Computed values

4H-carborundum, substitutional lanthanum on the silicon site (LaSi), 4H polytype, quasicubic silicon site, -1 charge state, defect density 1 × 10²⁰ cm⁻³, without phonon-electron scattering by r²SCAN + T-matrix and Boltzmann transport (remark: this method missed its lab check on dopants that give free carriers; the defect's scattering is probably a little low) => κ_L (⊥ c, 300 K) 134 W/mK, phonon thermal conductivity parallel to the c-axis at T = 300 K 118 W/mK